DFT-r2SCAN predicts that BaNiPdAs2 (I-4m2, No. 119) has an average Bader volume of Ba of 26.5 Å³, an average Bader volume of Ni of 14.3 Å³, an average Bader volume of Pd of 19.0 Å³ and an average Bader volume of As of 23.7 Å³. DFT-r2SCAN predicts that pyrite-type RuO2 has a first-neighbor distance r(Ru–O) of 1.98 Å. r²SCAN+rVV10 gives TaTe2 (C2/m) a calculated E_g^SOC of 0.00 eV. DFT-r2SCAN predicts that ScHfFeNi (P4mm, No. 99) has a net spin moment of 0.00 μB/atom. r²SCAN+rVV10 predicts that RbGeAt3 (P21/m) has a Rb 4p electron count per atom (filled states) of 6.0, a barycentre of the filled part of the Rb 4p band referenced to the valence band edge E_v of -10.86 eV, a Ge 4s electron count per atom (filled states) of 1.9, a barycentre of the filled part of the Ge 4s band referenced to the valence band edge E_v of -6.98 eV, a Ge 4p electron count per atom (filled states) of 2.0 and a barycentre of the filled part of the Ge 4p band referenced to the valence band edge E_v of -2.77 eV. DFT-r2SCAN predicts that PdSi4P4 (P1, No. 1) has a reflectivity at 450 nm of 46 %, a reflectivity at 550 nm of 44 %, a reflectivity at 633 nm of 42 % and a reflectivity at 650 nm of 42 %. DFT-r2SCAN gives Ti3WGa2 (P4/mmm, No. 123) a magnetization of 0.069 T and a spin polarisation P(E_F) of -7 %. DFT-r2SCAN predicts that YGeS3 (P21/c, No. 14) has a hole effective mass at 26° from the a* axis of 0.66 m0, a hole eff. mass (6° from [10−1]) of 0.88 m0 and an effective mass of holes in the b direction of 3.7 m0. r²SCAN shifted to the HSE06 gap predicts that Na7PaS6 (R3, No. 146) has a refractive index perpendicular to the c axis at 589 nm of 2.07 and a real part of the refractive index for E ∥ c at 589 nm of 2.05. DFT-r2SCAN gives Ca2RhIrGe2 (Ibam) a resistivity × MFP, worst axis of 26.3 ×10⁻¹⁶ Ω m². r²SCAN+rVV10 shifted to the HSE06 gap predicts that C5H12ClGaO (P21/c, No. 14) has a direct absorption edge (α = 1 μm⁻¹) of 6.35 eV, a calculated absorption onset energy minus bandgap of 0.03 eV, a direct absorption edge (α = 10 μm⁻¹) of 7.02 eV, a 589 nm absorption coefficient due to k-conserving transitions of 0.00 per μm and an ideal solar cell efficiency for a 0.5 μm thick absorber with direct absorption only of 0.0 %. DFT-r2SCAN predicts that PuAuSbH (P4/nmm) has a formation energy per atom of -0.59 eV/atom. DFT-r2SCAN predicts that Gd2UN4 (Pbam) has a m_e* along a of 2.3 m0, an electron effective mass along [001] of 2.4 m0 and an electron effective mass m_e* along the b direction of 24 m0. DFT-r2SCAN predicts that Fe5Ir3 (Cmmm, No. 65) has a magnetization of 2.04 T and a spin polarisation P(E_F) of -37 %. DFT-r2SCAN gives LaZn2In2 (I4/mmm, No. 139) a bare Drude plasma energy of 4.55 eV, a smallest principal Drude plasma energy ħω_p of 3.58 eV, an energy of the lowest plasmon mode of 12.19 eV, a plasmonic FOM (−Re ε/Im ε) at 633 nm of 0.06, a solar absorptance α_s (opaque) of 40 % and a daylight transmittance of a 10 nm film of 18 %. DFT-r2SCAN predicts that BaCuAgSn2 (I-4m2, No. 119) has a cell volume per atom of 25.6 Å^3/atom. DFT-HSE06 gives UOBr (R-3m, No. 166) a calculated minimum direct energy gap of 0.29 eV. DFT-r2SCAN predicts that CaSb2F12 (P-1, No. 2) has a non-SOC r2SCAN band gap of 5.97 eV. r²SCAN+rVV10 predicts that Nb2VTe4Se2 (P3m1, No. 156) has an electronic density of states at the Fermi level N(E_F) of 0.38 per eV per atom. DFT-HSE06 gives La3Al2TiO9 (C2/m) a largest absolute integrated magnetization in any Ti atomic sphere of 0.64 μ_B. r²SCAN+U gives SrYCr2O8 (F222, No. 22) a first-neighbor distance r(Cr–O) of 1.64 Å, a first-neighbor distance r(Y–O) of 2.34 Å and a first-neighbor distance r(Sr–O) of 2.44 Å. DFT-HSE06 predicts that K3Cu2RhF9 (P-3m1, No. 164) has a calculated band-gap energy of 0.00 eV. DFT-r2SCAN predicts that Zr3NiAl2C (Fd-3m, No. 227) has an average net Bader charge per Zr atom of 1.45 e, an average net Bader charge per Ni atom of -2.39 e, an average net Bader charge per Al atom of 0.16 e and an average net Bader charge per C atom of -2.27 e. DFT-r2SCAN predicts that CaInGaF6 (P312) has an In NQCC (absolute value) of 24.0 MHz, an In NQR frequency ν_NQR (highest line) of 4.00 MHz, a gallium electric field gradient (V_zz) of 0.74 ×10²¹ V/m², an asymmetry parameter of the electric field gradient at Ga of 0.00, a Ga NQCC (absolute value) of 3.06 MHz and a Ga NQR frequency ν_NQR (highest line) of 1.53 MHz.